Computed values

compound; space group; case; theory; remark; surface energy [J/m2]
HfTi₃C₂N₂ (1 1 0) surface; P4mm; 8.7-Å-thick slab; DFT-r2SCAN; -; 1.40
Co₂AgCu (11-20) surface; R3m; 6.5-Å-thick slab; DFT-PBEsol; -; 1.77
MgZn4Se5; I-4; (100) surface, 9.0 Å film; DFT-HSE06; -; 0.74
TaMnGe (10-10) surface; P-62m; 11.1-Å-thick slab; MACE-MPA-0 (machine-learned potential); -; 2.01
RuPt₈ (1 1 0) surface; I4/mmm; 5.9-Å-thick slab; HISS; doubtful: it includes the strain energy of another functional's geometry; 1.95
MgTiN₂ (10-10) surface; R-3m; 3.5-Å-thick slab; DFT (LDA); doubtful: it includes the strain energy of another functional's geometry; 2.59
Ag₆ZnSn₂ (1 1 0) surface; Immm; 11.4-Å-thick slab; PET-OMat-S (machine-learned potential); -; 0.37
Pt₃Cu (1 1 0) surface; P4/mmm; 5.8-Å-thick slab; DFT-PBEsol; -; 2.24